Task: estimate the r²SCAN+rVV10 result for a bilayer of H-WSTe (Te-W-S from the bottom) on H-WSTe (S-W-Te from the bottom) in AbA BcB stacking (site letters run upward through the stack, cations lowercase and anions uppercase) (remark: not checked against measurements).
Answer: transferred electron density Δn (bottom layer → top layer) 0.36 ×10¹² cm⁻²